Computed values

We ran rev-vdW-DF2 on Bi_{Cd} in Cd2Sn2PSb3 (C2, no. 5) (25% Bi-doped) and found that its computed gap between the highest occupied and lowest unoccupied levels is 0.000 eV.
When O_{Br} in rocksalt RbBr (1-in-16 replacement) is calculated with r²SCAN (remark: doubtful: the run may have ended in a false, metastable or unconverged electronic or spin state), the computed gap between the highest occupied and lowest unoccupied levels is 0.000 eV.
When Si3Ge2Sn (P1, no. 1) is calculated with LDA, the computed gap between the highest occupied and lowest unoccupied levels is 0.072 eV.
When Mo_{Ta} in B-Ta2O5 (12.5% Mo-doped) is calculated with DD-r2SCANH, the computed gap between the highest occupied and lowest unoccupied levels is 2.466 eV, the total magnetic moment per cell is 1 Bohr magnetons and the maximum spin magnetic moment on a single atom is 0.845 Bohr magnetons.
We ran vdW-DF-cx on Bi_{S} (site 2 of 3) in TiS3 (P21/m, no. 11) (1-in-24 replacement) and found that its computed gap between the highest occupied and lowest unoccupied levels is 0.000 eV.
When neutral Bi_{i} in MgInBi (F-43m, no. 216) (24-atom simulation cell) is calculated with TASK, the computed gap between the highest occupied and lowest unoccupied levels is 0.000 eV.
When Nb3Se5 (P1) is calculated with HSE06, the computed gap between the highest occupied and lowest unoccupied levels is 0.000 eV.
We ran HSE06 on BeHg2Te3 (P3m1, no. 156) and found that its computed gap between the highest occupied and lowest unoccupied levels is 0.488 eV.